{"formula": "silver jarosite (AgFe3(SO4)2(OH)6)", "xc": "r2SCAN+U", "maximum phonon frequency [cm-1]": 3599, "highest LO phonon frequency at Γ [cm-1]": 3593, "mean vibrational frequency [cm-1]": 722, "Debye temperature θD from the average phonon frequency [K]": 1385, "width of the widest forbidden frequency range between phonon bands [cm-1]": 2304, "phonon zero-point energy EZP [meV atom⁻¹]": 134.3}